Computed values

Task: estimate the r²SCAN+rVV10 result for a Pca2_1 Hf0.5Zr0.5O2 (011) slab in vacuum (12 cation layers) (P along c, Hf and Zr ordered on alternate planes, 1×2 in-plane supercell, transfer of 1 O²⁻ per 75 Å² from the negative side to the positive side) (remark: not checked against measurements; the k-mesh can miss a band edge).
Answer: ionization energy at the positive polar face 5.81 eV, IP (P⁻ surface) 5.81 eV, electron affinity (EA) on the face with positive polarisation charge 2.33 eV, electron affinity (negative polarization face) 2.33 eV and calculated electronic band gap (counting any surface states) 3.48 eV

Q: What does B2GP-PLYP-D3(BJ)//ωB97X-D3(BJ) give for the gas-phase dissociative electron attachment e⁻ + WClBr3 → WClBr2 + Br⁻ (remark: not checked against measurements)?
A: The thermochemical threshold E_th(0 K) is 0.20 eV.

Q: What does r²SCAN+rVV10 give for the reaction Cl* + H* → HCl(g) (recombinative desorption) at neighbouring atoms of two dimers in one row (Si-Cl and Si-H) on otherwise clean 2×1-reconstructed Si(001) with the first atom's dimer partner replaced by one As atom (2.36 nm² surface cell) (remark: the saddle may be that of another motion)?
A: The d(Cl–H) at the TS (bond formed) is 1.29 Å, the TS bond length of the Si–H bond that is cleaved is 4.17 Å, the TS bond length of the Si–Cl bond that is cleaved is 2.77 Å and the lower bound on the TS imaginary frequency is 101 cm-1.

Q: What does B2GP-PLYP-D3(BJ)//ωB97X-D3(BJ) give for the gas-phase ion-pair formation e⁻ + C2F5Br → CF2BrCF2⁺ + F⁻ + e⁻ (parent molecule: bromopentafluoroethane) (remark: not checked against measurements)?
A: The thermochemical threshold E_th(0 K) is 10.60 eV.